Computed values

[HSE06 on r2SCAN geometries] amorphous InGaO_x (In/Ga = 2/1), In atom (bonded to 6 O; 2.61 Å from the defect) at interstitial H (charge -1; as a hydroxyl; nearest metals In at 2.6 Å, In at 2.6 Å, In at 2.6 Å, Ga at 2.8 Å and In at 2.9 Å) (remark: such values missed their lab check, which had only other elements; a learned potential made the glass; it may ionize in a larger cell; metals trap two of the electrons, and in HSE06 such forms are almost never as stable as charge +1; the sign means little, as η is near 1): ¹¹⁵In NMR quadrupolar coupling parameter C_Q = -185 MHz
[HSE06 on r2SCAN geometries] amorphous In-Zn oxide (In:Zn = 5:1), In atom (neighbours O at 2.10, 2.18, 2.23, 2.27 and 2.37 Å; H at 1.74 Å; nearest metal Zn at 3.14 Å; 1.74 Å from the defect) at interstitial H (charge -1; as H on metal; nearest metals In at 1.7 Å, In at 1.8 Å, In at 2.7 Å, Zn at 3.4 Å and Zn at 3.6 Å) (remark: such values missed their lab check, which had only other elements; a learned potential made the glass; usually not the lowest form at this charge): ¹¹⁵In NMR quadrupolar coupling parameter C_Q = -327 MHz, EFG asymmetry parameter η = 0.64